Simulation summary

e + PH₂(SiH₃) → SiH₃ + PH₂+ + 2e (dissociative ionization, gas phase) by r2SCAN-D4//ωB97X-D3(BJ) (remark: not checked against measurements) -> thermochemical threshold energy at 0 K 12.98 eV
reaction BBrI(g) + e⁻ → BI⁺(g) + Br(g) + 2e⁻ by B2GP-PLYP-D3(BJ)//ωB97X-D3(BJ) (remark: not checked against measurements) -> thermochemical threshold energy at 0 K 12.07 eV
the gas-phase dissociative ionization e⁻ + NbFCl4 → NbCl4 + F⁺ + 2 e⁻ by PBE0-D3(BJ)//ωB97X-D3(BJ) (remark: not checked against measurements) -> thermochemical threshold energy at 0 K 21.84 eV
electron-induced dipolar dissociation of gaseous InF₂Cl into Cl⁻ and InF₂⁺ by r2SCAN-D4//ωB97X-D3(BJ) (remark: not checked against measurements) -> thermochemical threshold energy at 0 K 9.05 eV
gas-phase dissociative electron attachment e⁻ + Sn(SiMe3)Cl3 → Sn(SiMe3)Cl2⁻ + Cl by ωB97M-V//ωB97X-D3(BJ) (remark: not checked against measurements) -> thermochemical threshold energy at 0 K 0.94 eV
gas-phase dissociative electron attachment e⁻ + GaH(NEtMe) → Ga(NEtMe) + H⁻ by CCSD(T)//ωB97X-D3(BJ) (remark: not checked against measurements) -> thermochemical threshold energy at 0 K 0.57 eV
the gas-phase ion-pair formation e⁻ + SbOF3 → SbOF2⁺ + F⁻ + e⁻ by PBE0-D3(BJ)//ωB97X-D3(BJ) (remark: not checked against measurements; a ground state's spin is unsure) -> thermochemical threshold energy at 0 K 11.36 eV
the gas-phase dissociative ionization e⁻ + NiO → Ni + O⁺ + 2 e⁻ by CCSD(T)//ωB97X-D3(BJ) (remark: not checked against measurements; some of this molecule's thresholds have a large triples correction) -> thermochemical threshold energy at 0 K 17.58 eV
electron-induced cleavage of a free RuF(CO)₃ molecule into neutral RuF(CO)₂, the CO⁺ fragment ion and 2 outgoing electrons by PBE0-D3(BJ)//ωB97X-D3(BJ) (remark: not checked against measurements) -> thermochemical threshold energy at 0 K 15.12 eV
process Ni(O₂CH)₂(g) + e⁻ → Ni(O₂CH)(g) + O₂CH⁺(g, rearranged) + 2e⁻ by ωB97M-V//ωB97X-D3(BJ) (remark: not checked against measurements; a ground state's spin is unsure) -> thermochemical threshold energy at 0 K 11.64 eV
gas-phase dissociative electron attachment e⁻ + InMe2(PH3) → InMe(PH3) + CH3⁻ by PBE0-D3(BJ)//ωB97X-D3(BJ) (remark: not checked against measurements) -> thermochemical threshold energy at 0 K 1.29 eV
gas-phase dissociative electron attachment e⁻ + MoO2Et → Mo(O)Et⁻ + O by B2GP-PLYP-D3(BJ)//ωB97X-D3(BJ) (remark: not checked against measurements; a ground state's spin is unsure; spin-contaminated) -> thermochemical threshold energy at 0 K 6.11 eV